Computed values

HSE06 ΔSCF on r²SCAN+rVV10 geometries predicts that an Al atom (in CH2Al; bonded to C, and to 3 O of the surface) of the adsorbed product of the step O-AlMe2* → O-Al(CH2)* + CH4 (earlier: AlMe3 monomer binds at O-H and loses Me as CH4) on hydroxyl-terminated α-Al₂O₃(0001) at a bridging OH coverage of 15.3 nm⁻² (adsorbed at an areal density of 0.73/nm²) (remark: its lab check passed, but had no case like this; its calibration, in a metal, may not carry over; the product may have lower forms) has an EB(Al 2p3/2) (adsorbate-free surface E_vac = 0, calibrated to one experimental line) of 76.60 eV.

PBEsol ΔSCF on r²SCAN+rVV10 geometries gives a surface Al atom (bonded to 3 N, and to Cl of the adsorbate; 1.7 Å below the adsorbate-free surface's top heavy atom; one of 2 alike) beside intact adsorbed AlCl3 on AlN(0001), with three F for every four top Al atoms (coverage 1.00 per nm²) (remark: its lab check passed, but had no case like this; the slab has an unscreened polarization field; partly dissociated, with a bond stretched by over 18%; the slab's own field lowers the top's lines by roughly 0.55 eV against the substrate's; its calibration, in a metal, may not carry over; at best metastable, as a reacted form is lower; a bond of the surface opens) an EB(Al 2p3/2) (adsorbate-free surface E_vac = 0, calibrated to one experimental line) of 80.02 eV.

PBEsol ΔSCF on r²SCAN+rVV10 geometries predicts that an Al atom (bonded to O and 2 C, and to N of the surface) of intact adsorbed AlMe2(OiPr) on TiN(111) slab capped by a complete layer of NH in place of the next N plane (adsorbed at an areal density of 1.08/nm²) (remark: its lab check passed, but had no case like this; an idealized termination; its calibration, in a metal, may not carry over; the hole is probably overscreened in this small cell) has an Al 2p3/2 binding energy (referenced to the Fermi level, calibrated to one measured line) of 72.98 eV.

r²SCAN ΔSCF on r²SCAN+rVV10 geometries predicts that a surface Al atom (bonded to 9 Al, and to Co of the adsorbate; 0.1 Å above the adsorbate-free surface's top heavy atom) beside the adsorbed product of the step Co(C5H5)(CO)* → Co(C5H5)* + CO* (earlier: CoCp(CO)2 dissociates at its bond to CO) on bare Al(111) surface (adsorbed at an areal density of 0.91/nm²) (remark: its lab check passed, but had no case like this; the product may have lower forms) has an Al 2p3/2 binding energy (referenced to the Fermi level, calibrated to one measured line) of 72.75 eV, a XPS chemical shift of Al 2p3/2 from the substrate component of 0.10 eV, an Al 2p3/2 initial-state shift vs. the substrate line of 0.12 eV and a ΔBE_final(Al 2p3/2) vs. substrate peak of -0.02 eV.

r²SCAN ΔSCF on r²SCAN+rVV10 geometries predicts that an Al atom (in C4H10AlO; bonded to O and C, and to Si of the surface) of the adsorbed product of the step Si-H* + AlMe2(OiPr) → Si-AlMe(OiPr)* + CH4 on (2×1)-reconstructed Si₀.₅Ge₀.₅(100) with each dimer atom capped by a single H (adsorbed at an areal density of 0.82/nm²) (remark: its lab check passed, but had no case like this; one random arrangement of the alloy; its calibration, in a metal, may not carry over; the product may have lower forms) has an EB(Al 2p3/2) (adsorbate-free surface E_vac = 0, calibrated to one experimental line) of 78.09 eV.

PBEsol ΔSCF on r²SCAN+rVV10 geometries predicts that an Al atom (bonded to O and 2 C, and to O of the surface) of intact adsorbed AlMe2(OiPr) on (101)-oriented α-cristobalite SiO₂ with 4.9 × 10¹⁴ surface F atoms/cm² (adsorbed at an areal density of 0.61/nm²) (remark: its lab check passed, but had no case like this; its calibration, in a metal, may not carry over) has an EB(Al 2p3/2) (adsorbate-free surface E_vac = 0, calibrated to one experimental line) of 79.85 eV.